Calculated properties

When the CuNi(110) surface [P4/mmm] (7.0 Å thick layer) is calculated with DFT (PBEsol), the surface formation energy is 2.3 J/m2.
When the (001) surface of β-SbO2 [C2/c] (11.7 Å film) is calculated with SevenNet-0 (machine-learned potential), the surface formation energy is 1.2 J/m2.
We ran MACE-MPA-0 (machine-learned potential) on the (11-20) surface plane of scandium aluminate (ScAlO3) [R3c] (5.1 Å thick layer) and found that its surface formation energy is 1.3 J/m2.
We ran DFT (PBEsol) on the (110) surface of TaNb3 [Fm-3m] (7.0 Å film) (remark: doubtful: it includes the strain energy of another functional's geometry) and found that its surface formation energy is 2.4 J/m2.
When the AgFSSr(100) surface [P4/nmm] (4.0 Å thick layer) is calculated with rev-vdW-DF2 (remark: doubtful: it includes the strain energy of another functional's geometry), the surface formation energy is 0.8 J/m2.
We ran DFT (PBEsol) on the L12 AuPd3(111) surface [Pm-3m] (6.8 Å thick layer) and found that its surface formation energy is 1.6 J/m2.
When the ordered PbSe0.5Te0.5(11-20) surface [R-3m] (4.4 Å thick layer) is calculated with PET-OMat-S (machine-learned potential), the surface formation energy is 0.2 J/m2.
When the hexagonal close-packed lead(0001) surface (14.6 Å thick layer) is calculated with SCAN (remark: doubtful: it includes the strain energy of another functional's geometry), the surface formation energy is 0.4 J/m2. As measured, Pb (fcc, Fm-3m) has a mean surface energy of 0.61 J/m² (value for 0 K).
We ran RPBE on the Mg5O6Zn(100) surface [C2/m] (6.3 Å thick layer) (remark: doubtful: it includes the strain energy of another functional's geometry) and found that its surface formation energy is 0.8 J/m2.
When the Cu3InO2(100) surface [P2] (9.1 Å thick layer) is calculated with SevenNet-l3i5 (machine-learned potential), the surface formation energy is 0.4 J/m2.
When the (110) surface of HfSiO4 [F-43m] (5.8 Å film) is calculated with DFT (PBEsol) (remark: doubtful: it includes the strain energy of another functional's geometry), the surface formation energy is 0.5 J/m2.
We ran DFT (PBE) on the AgMgTiTl(110) surface [F-43m] (4.8 Å thick layer) and found that its surface formation energy is 0.7 J/m2.
When the (10-10) surface of HfTaC2 [R-3m] (4.6 Å film) is calculated with PET-OMAD-S (machine-learned potential), the surface formation energy is 4.1 J/m2.
We ran DFT (PBE) on the AlIr2Si2(10-10) surface [P-3m1] (3.6 Å thick layer) (remark: doubtful: it includes the strain energy of another functional's geometry) and found that its surface formation energy is 1.9 J/m2.
We ran DFT (PBE) on the (11-20) surface of HfVN2 [P-6m2] (5.9 Å film) and found that its surface formation energy is 2.0 J/m2.
When the AgTi2(001) surface [I4/mmm] (12.1 Å thick layer) is calculated with WC (remark: doubtful: it includes the strain energy of another functional's geometry), the surface formation energy is 3.0 J/m2.
When the Co5Fe6Ni(010) surface [Cmmm] (17.8 Å thick layer) is calculated with EAM (force field), the surface formation energy is 1.7 J/m2.
We ran DFT (PBE) on the α-dicobalt silicide(010) surface (5.6 Å thick layer) and found that its surface formation energy is 2.3 J/m2.
We ran DFT (PBEsol) on the Fe2PdPt(100) surface [I4/mmm] (3.8 Å thick layer) and found that its surface formation energy is 2.2 J/m2.
When the (11-20) surface plane of copper chromium disulfide (CuCrS2) [R3m] (6.9 Å thick layer) is calculated with DFT (PBE) (remark: doubtful: it includes the strain energy of another functional's geometry), the surface formation energy is 0.6 J/m2.
We ran DFT (PBEsol) on the AuIn4(110) surface [Ccce] (11.4 Å thick layer) (remark: doubtful: it includes the strain energy of another functional's geometry) and found that its surface formation energy is 0.7 J/m2.
When the (010) surface plane of indium monoselenide (InSe) [Pnnm] (22.1 Å thick layer) is calculated with DFT (PBEsol), the surface formation energy is 0.6 J/m2.
We ran r2SCAN meta-GGA on the PtSe4Sn(110) surface [Imma] (5.4 Å thick layer) (remark: doubtful: it includes the strain energy of another functional's geometry) and found that its surface formation energy is 0.5 J/m2.
We ran PET-MAD-S 1.6 (machine-learned potential) on the Hg2La(11-20) surface [P6/mmm] (12.5 Å thick layer) and found that its surface formation energy is 0.8 J/m2.